Calculated properties

At the SG4 level, Br6 Po1 Rb2 in I4/m, no. 87 (remark: doubtful) shows a hole mass (harmonic mean over directions) of 1.714 m_e.